First-principles data

| Compound | System | Theory | Remark | Result |
|---|---|---|---|---|
| S diffusion along the coincidence interface of Ir(111) with bcc Ta(110) | matched at 6:5 surface cells, rotated by 19.5°, Ta strained by 0.8% and -1.3% | r2SCAN | this method missed its lab check; an idealized interface; metastable, as the host can rebuild around the defect; the defect probably lies lower away from the interface | migration activation energy E_m of interstitial(cy) S parallel to [-101] 0.54 eV; migration activation energy E_m of interstitial(cy) S parallel to [1-21] 0.54 eV |
| diffusion of sulfur along a Σ7 (321)[-111] symmetrical tilt grain boundary in face-centered cubic copper | - | PBEsol | the same calculation in r2SCAN missed its lab check; may depend on the cell's width | migration activation energy E_m of interstitial(cy) S parallel to [-111] 0.94 eV; migration activation energy E_m of interstitial(cy) S parallel to [1-45] 0.94 eV |